With transition-state theory on rev-vdW-DF2//r2SCAN+rVV10, we obtain for the reaction [C4H9O3P]H* + MoCl5 → [C4H9O3P]MoCl4* + HCl at a full inhibitor layer of butylphosphonic acid (bound by BuPO3H2 + OH* → PC4H10O3* + H2O; 3.4 per nm²), less one molecule per cell, on amorphous SiO2 with 4.1 OH per nm² (1.45 nm² cell, gas at 10 Pa) (remark: not checked against measurements; a chelated product may be lower; no saddle was found; one patch of a glass that a learned potential made; the products lie above the transition state; the slab has a lower form; with estimated vibrations) a log10 of the net rate per site in s⁻¹ at 250 °C, for this reaction in the absence of competing ones of 2.5, a log10 of the net rate per site in s⁻¹ at 400 °C, for this reaction in the absence of competing ones of 3.1 and a log10 of the net rate per site in s⁻¹ at 550 °C, for this reaction in the absence of competing ones of 3.0.